According to r²SCAN, Zr2TiSiO8 (Pm) (remark: doubtful) has an electron effective mass of 5.87 electron masses. According to GGA-PBEsol, the (11$\bar{2}$0) face of CsAuF$_{6}$ (R$\bar{3}$m, No. 166) (16.1 Å thick) has an ionization energy of 8.72 eV. According to r²SCAN, scandium on a lattice site in rhombohedral Sb (R$\bar{3}$m, No. 166) (doped with 3.12% scandium) has a lattice constant a of 4.326 Å, a lattice constant c of 11.52 Å, a mean distance from the doped site to its 6 nearest neighbours of 3.054 Å and a change in volume per atom of -1.550 %. At the OFR2 level, Ta$_{4}$NbMo$_{2}$ (Cmmm, No. 65) shows a volume of 17.5 Å³ per atom. At the GGA-PBEsol level, the (001) face of Co$_{2}$Pd$_{3}$Ni$_{4}$ (C2/m, No. 12) (5.5 Å thick) shows a work function of 4.95 eV. At the r²SCAN+SOC level, the (10$\bar{1}$0) face of YTaN$_{2}$ (R$\bar{3}$m, No. 166) (5.6 Å thick) shows a density of states within about 0.2 eV of the Fermi level of 0.401 states/eV per atom. At the r²SCAN level, bismuth-site tellurium in Sr$_{3}$Bi$_{2}$ (R$\bar{3}$, No. 148) (doped with 16.7% tellurium) shows a lattice constant a of 9.872 Å, a lattice constant c of 21.17 Å, a mean distance from the doped site to its 8 nearest neighbours of 3.553 Å and a change in volume per atom of -1.887 %. At the GGA-PBEsol level, the (110) face of TaW$_{2}$Mo$_{8}$ (C2/m, No. 12) (8.3 Å thick) shows a work function of 4.21 eV. According to MACE-MPA-0 (machine-learned potential), the (100) face of YPt$_{5}$Al$_{2}$ (I4/mmm, No. 139) (4.1 Å thick) has a surface energy of 1.44 J/m². According to vdW-DF3-opt2, Zr substituting for La in Ba3Mg4La (P4/mmm) (1 in 4) has a substitution energy of 0.93 eV. At the HSE level, a neutral N vacancy (site 1 of 3) in Al5BN3As3 (P3m1) (48-atom cell) shows a density of states within about 0.4 eV of the Fermi level of 0.102 states/eV per atom. According to GGA-PBEsol, a neutral nitrogen vacancy (site 4 of 4) in Hf$_{4}$NbCN$_{4}$ (Cm, No. 8) (30-atom supercell) has a density of states within about 0.4 eV of the Fermi level of 0.322 states/eV per atom. According to HSE, a 2D sheet of VSe$_{2}$H has an electron affinity of 3.98 eV. According to r²SCAN, the (0001) face of D019 Co$_{3}$Pt (6.1 Å thick) has a work function of 4.91 eV. According to BLYP, Mg$_{2}$Ge$_{3}$O$_{8}$ (C2/m, No. 12) has a hole mass (harmonic mean over directions) of 2.795 m_e. According to r²SCAN, a neutral La interstitial in LaRuNAs (P4/nmm) (32-atom cell) has a density of states within about 0.4 eV of the Fermi level of 0.276 states/eV per atom. At the r²SCAN+rVV10 level, nitrogen-site oxygen in Co$_{8}$N (Fm$\bar{3}$m, No. 225) (1-in-4 replacement) (remark: doubtful: it includes the strain energy of another functional's geometry) shows a substitution energy of -1.18 eV. According to WC, the (001) face of La$_{5}$Pt$_{2}$ (C2/c, No. 15) (3.6 Å thick) (remark: doubtful: it includes the strain energy of another functional's geometry) has a surface energy of 1.23 J/m². At the TM level, yttrium-site bismuth in AlB2-type YB$_{2}$ (P6/mmm, No. 191) (1-in-8 replacement) (remark: doubtful: it includes the strain energy of another functional's geometry) shows a substitution energy of 3.64 eV. At the HSE level, aluminum-site beryllium (site 1 of 3) in MoAl$_{5}$ (P6$_{3}$22, No. 182) (1-in-40 replacement) shows a density of states within about 0.4 eV of the Fermi level of 0.147 states/eV per atom. According to BEEF-vdW, the (110) face of Ni$_{8}$In (I4/mmm, No. 139) (10.7 Å thick) has a calculated band gap of 0.00 eV. At the GGA-PBEsol level, Cl substituting for O (site 1 of 3) in HfAsO4F (C2/m) (1 in 16) shows a calculated widest gap near the Fermi level of 1.782 eV and a calculated gap between filled and empty levels of 0.593 eV. According to GGA-PBEsol, TiBi (P2$_{1}$3, No. 198) has a density of states within about 0.4 eV of the Fermi level of 0.698 states/eV per atom. As measured, bulk CdTe (zinc blende, F-43m) has a band gap of 1.5 eV. At the GGA-PBEsol level, the (101) face of CdTe (P4$_{2}$/mnm, No. 136) (11.9 Å thick) shows a calculated smallest direct gap of 1.477 eV. According to HSE, Y3Ta6ON11 (Amm2) (close pair) has a density of states within about 0.4 eV of the Fermi level of 0.145 states/eV per atom. At the LDA level, carbon-site bismuth in AgNCO (P2$_{1}$/m, No. 11) (1-in-8 replacement) shows a net spin moment of the cell of 0.999 μB and a largest spin moment on one atom of 0.420 μB. At the GAM level, the (100) face of ScTiTaO$_{6}$ (P4$_{2}$nm, No. 102) (4.7 Å thick) (remark: doubtful: it includes the strain energy of another functional's geometry) shows a surface energy of 0.68 J/m². At the HSE level, Au$_{8}$Al (I4/mmm, No. 139) shows a volume of 17.2 Å³ per atom. According to HSE, Sn substituting for Bi (site 2 of 2) in LaScBi2O6 (R3) (1 in 6) has a calculated widest gap near the Fermi level of 1.755 eV, a calculated gap between filled and empty levels of 1.520 eV, a net spin moment of the cell of 1 μB and a largest spin moment on one atom of 0.394 μB. According to GGA-PBEsol, Ti$_{3}$Rh$_{2}$Pd (P4/mmm, No. 123) has a formation energy of -0.68 eV per atom. According to GGA-PBEsol, MgY$_{2}$Ni (P4/mmm, No. 123) has a density of states within about 0.4 eV of the Fermi level of 0.781 states/eV per atom. At the r²SCAN level, the (11-20) surface of CsNaCd2Sb2 (P-3m1) (7.3 Å film) shows a mean distance to the nearest neighbour of 3.058 Å, a distance between the film's outermost nuclei of 5.529 Å and a shortest distance between two atoms of 2.797 Å.